Simulation summary

BaMgSnS4 in Fdd2 by r²SCAN + SOC → SOC-induced valence-band spin splitting 0.00 meV, conduction-band spin splitting 0.00 meV
Mo2Ni6P3 in Pmmn by r2SCAN meta-GGA → C44 67.3 GPa, C55 121 GPa, C66 104 GPa
Au2F in P4/nmm by HSE06 hybrid DFT → calculated band gap in the presence of spin-orbit coupling 0.00 eV
TiVZn6 in P4/mmm by r2SCAN meta-GGA → rigidity modulus 54.9 GPa, Young's modulus (Y) 141 GPa, Poisson's ratio 0.28, ρ_calc 7.15 g/cm³, bulk modulus of elasticity 106 GPa, universal anisotropy index A^U 1.9